Within PBEsol, neutral antisite Ca on the Zr sublattice in tetragonal Cu2ZrCa (P4/mmm) (32-atom cell) is found to have an average DOS within approximately ±0.4 eV of the Fermi level of 0.738 states/eV per atom.
Within PBEsol, a P atom occupying a Se lattice site (next to 3 Pd) in a sheet of SnPdSe3 (1 in 12) (remark: doubtful: the average over energy may be far from the value at the Fermi level itself, and can even change the other way) is found to have an average DOS within approximately ±0.4 eV of the Fermi level of 0.335 states/eV per atom.
Within PBEsol, a Ga atom occupying a B lattice site (site 1 of 3) in monoclinic Nb2B3 (C2/c) (1 in 30) is found to have an average DOS within approximately ±0.4 eV of the Fermi level of 0.286 states/eV per atom.
Within HSE06, monoclinic FeP (C2/m) is found to have an average DOS within approximately ±0.4 eV of the Fermi level of 0.299 states/eV per atom.
Within r2SCAN+SOC, a neutral missing La atom (9-fold site) in tetragonal La8SiSb5 (I-4) (28-atom cell) is found to have an average DOS within approximately ±0.4 eV of the Fermi level of 0.789 states/eV per atom.
Within r2SCAN+rVV10, trigonal WNbSe3Te (P3m1) is found to have an average DOS within approximately ±0.4 eV of the Fermi level of 0.472 states/eV per atom.
tetragonal Ga3Pd4Ca2Sb (P-4m2) was studied in HSE06, where its average DOS within approximately ±0.4 eV of the Fermi level equals 0.361 states/eV per atom.
Within r2SCAN+SOC, the (11-20) surface of HfPo (P63/mmc) (7.4 Å film) is found to have an average DOS within approximately ±0.4 eV of the Fermi level of 0.518 states/eV per atom.
A Pb atom occupying a Ga lattice site in orthorhombic GaIrSc (Pnma) (1 in 8) was studied in vdW-DF3-opt1, where its average DOS within approximately ±0.4 eV of the Fermi level equals 0.532 states/eV per atom.
Within optPBE-vdW, triclinic Sn8Au7AgSb8 (P1) (remark: doubtful) is found to have an average DOS within approximately ±0.4 eV of the Fermi level of 0.331 states/eV per atom.
Within HSE12, trigonal In3CuRh2La3 (P31m) is found to have an average DOS within approximately ±0.4 eV of the Fermi level of 0.487 states/eV per atom.
orthorhombic MoW2HfSi7As (Amm2) (middle pair) was studied in PBEsol, where its average DOS within approximately ±0.4 eV of the Fermi level equals 0.273 states/eV per atom.
Within r2SCAN, rhombohedral In3TiZr3Se8 (R-3m) is found to have an average DOS within approximately ±0.4 eV of the Fermi level of 0.585 states/eV per atom.
Within BEEF-vdW, Zr2Ni2GeSb (Fdd2) is found to have an average DOS within approximately ±0.4 eV of the Fermi level of 0.415 states/eV per atom.
CaCuBN (P4/nmm) was studied in HISS, where its average DOS within approximately ±0.4 eV of the Fermi level equals 0.213 states/eV per atom.
monoclinic NiPdCo2Ge8 (C2) was studied in r2SCAN, where its average DOS within approximately ±0.4 eV of the Fermi level equals 0.288 states/eV per atom and its ΔH_mix relative to Co3NiGe8 (C2) and Pd3NiGe8 (C2) equals 8.372 meV per atom.
Within HSE06, a Cd atom occupying an In lattice site in tetragonal InZnAgTi (P4mm) (1 in 8) is found to have an average DOS within approximately ±0.4 eV of the Fermi level of 0.436 states/eV per atom.
Neutral B in an interstitial position in tetragonal Ga5Co (I4/mcm) (24-atom cell) was studied in HSE06, where its average DOS within approximately ±0.4 eV of the Fermi level equals 0.174 states/eV per atom.
Within r2SCAN, tetragonal AuPt5 (P4/mmm) is found to have an average DOS within approximately ±0.4 eV of the Fermi level of 1.250 states/eV per atom.
Within LDA, monoclinic Al3CuNi2 (P21/m) is found to have an average DOS within approximately ±0.4 eV of the Fermi level of 0.290 states/eV per atom.
Within r2SCAN, a Zn atom occupying a Pt lattice site in FeSi-type AlPt (1 in 16) is found to have an average DOS within approximately ±0.4 eV of the Fermi level of 0.125 states/eV per atom.
A P atom occupying a C lattice site (site 2 of 4) in monoclinic NbTa3Ti4C8 (C2/m) (12.5% P) was studied in HSE06, where its average DOS within approximately ±0.4 eV of the Fermi level equals 0.283 states/eV per atom.
Within r2SCAN, a neutral missing Ba atom (site 2 of 2) in hexagonal Ru2ZrBa3O9 (P63/mmc) (30-atom cell) is found to have an average DOS within approximately ±0.4 eV of the Fermi level of 0.489 states/eV per atom.
Within SCAN, neutral O in an interstitial position in cubic Rh7Ru (Fm-3m) (32-atom cell) is found to have an average DOS within approximately ±0.4 eV of the Fermi level of 1.192 states/eV per atom.
Within SCAN+rVV10, a neutral missing Si atom (site 3 of 6) in monoclinic SnSi6C4Ge3 (Cm) (42-atom cell) is found to have an average DOS within approximately ±0.4 eV of the Fermi level of 0.139 states/eV per atom.
Within r2SCAN, a neutral missing Al atom (site 2 of 4) in rhombohedral Al4In3P4Sb3 (R3m) (42-atom cell) is found to have an average DOS within approximately ±0.4 eV of the Fermi level of 0.165 states/eV per atom.
Within r2SCAN, a neutral missing S atom (next to 3 Al and 1 Zn) in tetragonal Al5ZnS8 (I-4m2) (28-atom cell) is found to have an average DOS within approximately ±0.4 eV of the Fermi level of 0.160 states/eV per atom.
Within AM05, Pd2CdIn5 (Amm2) is found to have an average DOS within approximately ±0.4 eV of the Fermi level of 0.357 states/eV per atom.
monoclinic Cu2GeTe3 (Cm) was studied in optB86b-vdW, where its average DOS within approximately ±0.4 eV of the Fermi level equals 0.240 states/eV per atom.
Within HSE06, a Sb atom occupying a Ta lattice site in tetragonal WTaN (P4/nmm) (1 in 8) is found to have an average DOS within approximately ±0.4 eV of the Fermi level of 0.198 states/eV per atom.
Within r2SCAN, a neutral missing Se atom (site 7 of 8) in monoclinic MoNbTi2Se8 (Cm) (24-atom cell) (remark: doubtful: the cells may be in different spin or electronic states, so their differences needn't come from the stated change) is found to have an average DOS within approximately ±0.4 eV of the Fermi level of 0.457 states/eV per atom and a largest single-site spin moment (m_max) of 0.450 μB.
Within HSE06+D3(BJ), monoclinic Pt3Hf2Se5Te5 (Cm) is found to have an average DOS within approximately ±0.4 eV of the Fermi level of 0.187 states/eV per atom.